Calculated properties

r²SCAN gives hexagonal Sn2Ga3CoLa3 (P-62m) a resistivity times mean free path along worst axis of 34.6 ×10⁻¹⁶ Ω m² and a spin polarisation of current of 43 %.
r²SCAN predicts that orthorhombic Cu2Zr2Si3 (Cmcm) has a resistivity times mean free path along worst axis of 41.0 ×10⁻¹⁶ Ω m².
r²SCAN predicts that monoclinic FeSi2 (C2/m) has a resistivity times mean free path along worst axis of 61.5 ×10⁻¹⁶ Ω m² and a spin polarisation of current of -8 %.
r²SCAN predicts that Pd5As (C2/m) has a resistivity times mean free path along worst axis of 17.3 ×10⁻¹⁶ Ω m².
r²SCAN gives tetragonal InZn2AuSr (I4mm) a resistivity times mean free path along worst axis of 16.9 ×10⁻¹⁶ Ω m².
r²SCAN gives hexagonal Ga5PtY3 (P-62m) a resistivity times mean free path along worst axis of 44.7 ×10⁻¹⁶ Ω m².
r²SCAN predicts that tetragonal RuMnLaAs2 (I-4m2) has a resistivity times mean free path along worst axis of 41.2 ×10⁻¹⁶ Ω m².
r²SCAN gives tetragonal AgCu3 (P4/nmm) a resistivity times mean free path along worst axis of 8.55 ×10⁻¹⁶ Ω m².
r2SCAN+rVV10 gives monoclinic La6Ge2Bi3Te (C2/m) a resistivity times mean free path along worst axis of 49.2 ×10⁻¹⁶ Ω m².
r2SCAN+rVV10 predicts that tetragonal Au4Ba2GeSb3 (P-4m2) has a resistivity times mean free path along worst axis of 48.7 ×10⁻¹⁶ Ω m².
r²SCAN gives tetragonal PdY2La (P4/mmm) a resistivity times mean free path along worst axis of 37.0 ×10⁻¹⁶ Ω m².
r²SCAN gives monoclinic In3Ti4Y2C3 (C2/c) a resistivity times mean free path along worst axis of 99.9 ×10⁻¹⁶ Ω m².
r²SCAN predicts that monoclinic Ga4Co2Zr3 (C2/m) has a resistivity times mean free path along worst axis of 43.0 ×10⁻¹⁶ Ω m².
r²SCAN gives orthorhombic Rh6FeMg5 (Immm) a resistivity times mean free path along worst axis of 13.8 ×10⁻¹⁶ Ω m².
r2SCAN+rVV10 predicts that tetragonal SnAu4BaSb2 (P4/mmm) has a resistivity times mean free path along worst axis of 28.0 ×10⁻¹⁶ Ω m².
r²SCAN gives trigonal TaSc2Ba3O9 (P-3m1) a resistivity times mean free path along worst axis of 193 ×10⁻¹⁶ Ω m² and a spin polarisation of current of -100 %.
r2SCAN+U predicts that orthorhombic NbTiO4 (Cmmm) has a resistivity times mean free path along worst axis of 38.4 ×10⁻¹⁶ Ω m² and a spin polarisation of current of 92 %.
r²SCAN predicts that orthorhombic InNi4Nb (Cmcm) has a resistivity times mean free path along worst axis of 43.8 ×10⁻¹⁶ Ω m².
r²SCAN gives tetragonal Ru2CoZr3 (P4/mmm) a resistivity times mean free path along worst axis of 15.3 ×10⁻¹⁶ Ω m² and a spin polarisation of current of 7 %.
r²SCAN gives VRh3Zn2 (P4/mmm) a resistivity times mean free path along worst axis of 22.3 ×10⁻¹⁶ Ω m².
r²SCAN predicts that rhombohedral Rh2NiLa (R-3m) has a resistivity times mean free path along worst axis of 20.9 ×10⁻¹⁶ Ω m².
r²SCAN predicts that tetragonal AgPdTiHf (P4mm) has a resistivity times mean free path along worst axis of 20.3 ×10⁻¹⁶ Ω m².
r²SCAN predicts that Cu3Al2Se6 (I-42d) has a resistivity times mean free path along worst axis of 40.7 ×10⁻¹⁶ Ω m².
r²SCAN predicts that orthorhombic Sc3Si5 (Fdd2) has a resistivity times mean free path along worst axis of 30.6 ×10⁻¹⁶ Ω m².